Calculated properties

We ran optB88-vdW//rev-vdW-DF2 on N(CH3)2 adsorbed on the Hf/N-terminated HfN(100) surface (remark: the same calculation in rev-vdW-DF2 missed its lab check; the program warned about an electronic state) and found that its formation energy relative to CH4(g), NH3(g) and H2(g) is 0.42 eV.
We ran harmonic transition-state theory on rev-vdW-DF2 on the reaction CH3NC* + O* → CH2NC* + OH* on Mo(111) (remark: this method missed its lab check on barriers) and found that its log10 of the forward rate constant in s⁻¹ at 200 °C, per site at unit coverages is -0.2, its log10 of the forward rate constant in s⁻¹ at 300 °C, per site at unit coverages is 2.0, its log10 of the forward rate constant in s⁻¹ at 400 °C, per site at unit coverages is 3.5 and its log10 of the reverse reaction rate per site in s⁻¹ at unit coverages and 300 °C is 6.6.
We ran r2SCAN + transition-state theory with r2SCAN vibrations on a vacant Ni site at the Si-terminated (011) facet of NiSi (structure type MnP) (ideal cut, lowest-energy termination) (remark: this method missed its lab check on pure metals' adatoms; a lower path may exist) and found that its lg D_defect (D in cm²/s, 300 °C, along [100]) is -11.8, its log10(δD_s / cm³ s⁻¹) at 100 °C along [100], stoichiometric crystal is -34.9, its log10(δD_s / cm³ s⁻¹) at 300 °C along [100], stoichiometric crystal is -25.3 and its log10(δD_s / cm³ s⁻¹) at 400 °C along [100], stoichiometric crystal is -22.7.
When the gas-phase dissociative electron attachment e⁻ + RhOI2 → RhI2⁻ + O is calculated with PBE0-D3(BJ)//ωB97X-D3(BJ) (remark: not checked against measurements), the thermochemical threshold at 0 K is 0.13 eV.